Task: estimate the r2SCAN result for Rb3B6O10Br [R3m].
Answer: density-of-states mass of conduction electrons 0.47 m_0, effective density of states at the conduction band edge at 300 K 8.1e+18 per cm³, energy offset of the second conduction band from the first 1.11 eV, effective hole mass 6.7 m_0, density of states effective mass of holes 20 m_0 and valence band effective density of states Nv at 300 K 2.2e+21 per cm³

Task: estimate the r2SCAN result for YNiPdGe₂ [I4̄m2].
Answer: Im ε_inter at ħω = 3 eV 9.7 and Im ε_inter at ħω = 5 eV 9.0

Q: What does r2SCAN give for V₆CoAu [Pm3̄]?
A: The Vzz(V) is 2.01 ×10²¹ V/m², the quadrupole asymmetry parameter for vanadium is 0.61, the magnitude of CQ(V) is 2.53 MHz, the highest ν_NQR(V) is 0.521 MHz, the Vzz(Co) is -0.71 ×10²¹ V/m² and the quadrupole asymmetry parameter for cobalt is 0.00.

Task: estimate the r2SCAN+U result for Ba₂LaMoO₆ [C2/m].
Answer: density-of-states mass of conduction electrons 2.0 m_0, effective density of states at the conduction band edge at 300 K 6.9e+19 per cm³, energy separation to the next conduction band of the same spin 0.19 eV, effective hole mass 5.8 m_0, density of states effective mass of holes 8.4 m_0 and valence band effective density of states Nv at 300 K 6.1e+20 per cm³

Task: estimate the r2SCAN result for LiAu₂Zn₂ [C2/m].
Answer: magnitude of CQ(Zn) 4.65 MHz and highest ν_NQR(Zn) 1.27 MHz

Q: What does r2SCAN give for LaAgAl₂ [Cmcm]?
A: The unscreened Drude plasma energy is 4.38 eV, the smallest eigenvalue of the unscreened plasma frequency tensor is 3.48 eV, the lowest plasmon excitation energy is 12.13 eV, the −ε′/ε″ (633 nm) is 0.08, the solar absorptance of an opaque sample is 43 % and the light transmittance τv of a 10 nm layer is 29 %.

Task: estimate the r2SCAN result for CoPdPt [Cmcm].
Answer: mean imaginary dielectric constant ε₂ due to interband transitions at wavelengths of 800 to 2500 nm 58

Q: What does HSE06 give for Cs₂ZrIBr₅ [I4mm]?
A: The computed Eg is 3.22 eV.

Q: What does r2SCAN give for ZnO [P3m1]?
A: The ΔE_hull is 6 meV atom⁻¹, the cohesive energy is 3.79 eV atom⁻¹ and the density is 5.73 g cm⁻³.
In the lab, ZnO (P63mc) shows a cohesive energy of 3.78 eV per atom (printed per chemical bond, four bonds per atom pair) and a density of 5.61 g/cm³ (theoretical density).

Q: What does r2SCAN+rVV10 give for La₄TcCl₅ [C2/m]?
A: The Drude plasma energy ħΩ_p is 1.03 eV, the rms band velocity at the Fermi level is 1.92 ×10⁵ m/s, the ρλ is 99.0 ×10⁻¹⁶ Ω m², the smallest intraband plasma frequency is 0.25 eV, the ωp,max is 1.66 eV and the product of resistivity and electron mean free path along the most favourable axis is 39.9 ×10⁻¹⁶ Ω m².

Task: estimate the HSE06 result for Mg2ZnO3 [Cc].
Answer: computed Eg 4.16 eV

Task: estimate the r2SCAN result for SrCu₃Zn₂ [Cmcm].
Answer: DOS at EF 0.44 per eV per atom

Q: What does r2SCAN+rVV10 give for ScBr₄ [C2/m]?
A: The density of states effective mass of holes is 7.8 m_0, the valence band effective density of states Nv at 300 K is 5.5e+20 per cm³ and the splitting of the top two valence bands is 0.04 eV.

Q: What does r2SCAN give for Zr₃RhIr₂Zn₃ [P6̄2m] (remark: metallic, and in good metals electrons carry most of the heat)?
A: The bulk modulus divided by modulus of rigidity is 3.31, the longitudinal wave speed cL is 4.63 km s⁻¹, the transverse acoustic velocity is 2.15 km s⁻¹, the average sound velocity is 2.42 km s⁻¹, the Debye temperature is 282 K and the minimum lattice contribution to the thermal conductivity is 0.76 W/m-K.

Q: What does r2SCAN give for VCr₂Si₆ [C222] (remark: metallic, and in good metals electrons carry most of the heat)?
A: The bulk modulus divided by modulus of rigidity is 1.19, the longitudinal wave speed cL is 9.28 km s⁻¹, the transverse acoustic velocity is 5.84 km s⁻¹, the average sound velocity is 6.43 km s⁻¹, the Debye temperature is 839 K and the minimum lattice contribution to the thermal conductivity is 2.2 W/m-K.

Q: What does r2SCAN give for Sc₂NiPd [Fm3̄m]?
A: The spectral reflectance R(λ) at 450 nm is 31 %, the spectral reflectance R(λ) at 550 nm is 40 %, the spectral reflectance R(λ) at 633 nm is 48 % and the spectral reflectance R(λ) at 650 nm is 50 %.